Computed values

| Compound | Symmetry | System | Functional | Result |
|---|---|---|---|---|
| Al7 Ge1 Re4 | P3212, no. 153 | - | r2SCAN | ρ 9.75 g/cm^3; energy above the convex hull of competing phases 32 meV atom⁻¹; cohesive energy of the solid 5.24 eV/atom; N(EF) 0.68 per eV per atom |
| Ag1 Li2 Mg1 | Fm-3m, no. 225 | (1 1 1) slab | r2SCAN | γ_surf 0.69 J/m2 |
| Al1 Au1 Te4 Zn2 | I-42m, no. 121 | - | r2SCAN | compression modulus 52 GPa |
| Br2 Cl5 Cs1 | P-1, no. 2 | (0 0 1) slab | r²SCAN+rVV10 | γ_surf 0.15 J/m2 |
| Ge3 Hf2 | Pmmn, no. 59 | (0 0 1) slab | r²SCAN+rVV10 | γ_surf 1.45 J/m2 |
| Al1 Sc3 | P63/mmc, no. 194 | - | a learned potential, quasi-harmonic to first order, on a structure that the potential relaxed and DFT didn't | coefficient of linear thermal expansion parallel to c at 300 K (machine learning force field) 11.1 10⁻⁶/K |
| Bi4 Cu1 Ir7 Se8 Sn1 Te3 | R3, no. 146 | - | r2SCAN | volume 21.1 A^3/atom |
| ordered Mg0.5Hg0.25Zn0.25S | I-42m, no. 121 | temperature: 300 | Boltzmann equation in PET-MAD, on a structure that the potential relaxed and DFT didn't | average phonon thermal conductivity at 300 K from Boltzmann transport with an ML potential 4.12 W/m-K; phonon thermal conductivity in the direction of highest conductivity at 300 K from Boltzmann transport calculations with an ML potential 4.65 W/m-K; phonon thermal conductivity κph in the direction where it is lowest, from the Boltzmann equation with an ML potential at 300 K 3.05 W/m-K; max-to-min anisotropy ratio of the phonon thermal conductivity at 300 K from BTE calculations with a machine-learned force field 1.53; isotropic average of κl at 300 K in the absence of isotopic disorder (MLFF-based Boltzmann transport calculation) 4.21 W/m-K; mean frequency-normalised phonon linewidth at 300 K from MLIP-based Boltzmann transport 1.84 % |